Computed values

the reaction CH3CHCH2* → CH3CHCH* + H* on Si-terminated NbSi2(10-12) by r2SCAN+rVV10//rev-vdW-DF2 (remark: the same calculation in rev-vdW-DF2 missed its lab check) → intrinsic activation energy of the surface step, from the adsorbed reactant 0.93 eV, E_TS − E(gas-phase reactant) -0.34 eV